Calculated properties

At the harmonic transition-state theory on r²SCAN+rVV10//rev-vdW-DF2 level, the reaction Ru(cymene)(chd)* → Ru(cyclo[C(C(CH3)2)CHCHC(CH3)CHCH])(chd)* + H* on Ru(0001) precovered with 5.7 NH per nm² (1.59 nm² cell, chd: 1,3-cyclohexadiene, cymene: p-cymene) (remark: the same calculation in rev-vdW-DF2 missed its lab check on clean surfaces' barriers; the barrier may be too high, as the path starts above the reactants' lowest state; any barrier to entering the layer is left out; may be too fast, as any rise to the separated fragments isn't counted) shows a log₁₀ of the reaction probability per gas-surface collision at 300 °C, without blocking by the layer of 0.0.

At the harmonic transition-state theory on r²SCAN+rVV10//rev-vdW-DF2 level, MoOCl₄(ads) → MoCl₄(ads) + O(ads) on Mo(110) at a C₂H₅ precoverage of 3.6 nm⁻² (1.12 nm² cell) (remark: the same calculation in rev-vdW-DF2 missed its lab check on clean surfaces' barriers; the barrier may be too high, as the path starts above the reactants' lowest state; the layer rearranges into a higher form than its reference, and a lower one may exist; may be too fast, as any rise to the separated fragments isn't counted) shows a log₁₀ of the reaction probability per gas-surface collision at 300 °C, without blocking by the layer of 0.0.